Task: estimate the HSE06-D3(BJ)//r2SCAN+rVV10 result for the reaction C2H5* → C2H5(g) (desorption of a radical) at a surface In atom on otherwise clean InP(111)A-2×2 (a neighbouring P bears nothing, 1.80 nm² cell) (remark: not checked against measurements).
Answer: desorption energy 0.79 eV

Q: What does HSE06-D3(BJ)//r2SCAN+rVV10 give for the reaction CH3* → CH3(g) (desorption of a radical) at a surface C atom on otherwise H-passivated C(110) diamond surface (adjacent C-H group, surface supercell of 1.07 nm²) (remark: not checked against measurements)?
A: The desorption energy is 2.97 eV.

Task: estimate the rev-vdW-DF2//r2SCAN+rVV10 result for the reaction C2H5* → C2H5(g) (desorption of a radical) at a surface Ga atom on otherwise clean GaAs(001) surface in its c(4×4)α reconstruction (a neighbouring As bears nothing, the dimer is the middle one of its block, 1.28 nm² cell) (remark: not checked against measurements).
Answer: desorption energy 1.83 eV

Q: What does RPBE//r2SCAN+rVV10 give for the reaction Cl* → Cl(g) (desorption of a radical) at a surface In atom on otherwise adsorbate-free InSb(110) surface (with a bare neighbouring Sb atom, 1.80 nm² surface cell) (remark: not checked against measurements)?
A: The desorption energy is 2.46 eV.

Task: estimate the HSE06-D3(BJ)//r2SCAN+rVV10 result for the reaction Cl* → Cl(g) (desorption of a radical) at a surface As adatom on otherwise clean InAs(111)B-2×2 (with a bare neighbouring As atom, 1.92 nm² surface cell) (remark: not checked against measurements).
Answer: desorption energy 1.55 eV